First-principles data

Compound	Case	Functional	Remark	Fermi level, counted upwards from the conduction band minimum, at which the ion takes two electrons and parts into a neutral O vacancy and a distant ion (charge +1) [eV]
F on O's site in amorphous InGaZnO4 of low density (5.24 g/cm³)	at an O site originally bonded to Ga at 1.87 Å, In at 2.11 Å, In at 2.15 Å	HISS	a learned potential made the glass; not checked against measurements; one site in one model; it settled at another place or with other bonds	-0.13